Calculated properties

* Ti₃VC₂P₂ (P3m1, No. 156), (11-20) surface, film 7.8 angstroms in thickness: MGGAC WF 4.32 eV
* Rb₂KRhCl₆ (P-3m1, No. 164), sulfur substituting for chlorine, 1 in every 18 substituted: r²SCAN ΔE_sub 2.31 eV
* In₆Se₅S (P3m1, No. 156), zinc substituting for indium (site 2 of 6), 1 in every 18 substituted: HSE06+D3(BJ) calculated largest E_g near the Fermi energy 0.726 eV, calculated energy gap between occupied and unoccupied states 0.000 eV, highest spin magnetic moment among all atomic sites 0.111 μ_B
* Ca2MgCu3As4 (P-4m2), Zn substituting for Cu (4-fold site), 1 in 12: r²SCAN average DOS within approximately ±0.4 eV of the Fermi level 0.119 states/eV per atom